r²SCAN+rVV10 run on TiSnSe4 [Imm2, #44] finished: harmonic average of the effective mass of holes over crystal directions = 0.470 m0
PBEsol run on Cd2Zn4S2TeSe3 [Cm], -1% uniaxial strain along [001] finished: harmonic average of the effective mass of holes over crystal directions = 0.232 m0, E_strained − E_unstrained = 0.530 meV/atom, uniaxial normal stress (compression negative) = -0.649 GPa